Calculated properties

2H-MoTe2 (space group P63/mmc), neutral Te interstitial, 24-atom cell, Te-rich by rev-vdW-DF2 (remark: doubtful) → defect formation energy 3.94 eV
Hf₂VSe₆ (hafnium vanadium selenide) (space group #12) by PBE+D3(BJ) → average spacing between adjacent layers 5.995 Å